harmonic transition-state theory on RPBE//rev-vdW-DF2 run on H loss from cyclo[C(CH₂CH₃)(O)CHCHCHCHCH]* to the surface, giving cyclo[C(CH₂CH₃)(O)CCHCHCHCH]* + H*, on Mo(321) finished: lg(k_fwd/s⁻¹) at 200 °C = 4.5, lg(k_fwd/s⁻¹) at 300 °C = 6.0, lg(k_fwd/s⁻¹) at 400 °C = 7.1, lg(k_rev/s⁻¹) at 300 °C, site-normalised, unit coverages = 6.1
harmonic transition-state theory on rev-vdW-DF2 run on HF* dissociation into F* and H* on CO-covered Ru(0001) (CO coverage 3.9 nm⁻²), 1.02 nm² cell (remark: this method missed its lab check on clean surfaces' barriers) finished: lg(k_fwd/s⁻¹) at 200 °C = 8.6, lg(k_fwd/s⁻¹) at 300 °C = 9.4, lg(k_fwd/s⁻¹) at 400 °C = 10.0, lg(k_rev/s⁻¹) at 300 °C, site-normalised, unit coverages = 3.7